DFT results

Task: estimate the r²SCAN-L result for BaSr2Pd in Cmcm.
Answer: density of states within about 0.2 eV of the Fermi level 0.622 states/eV per atom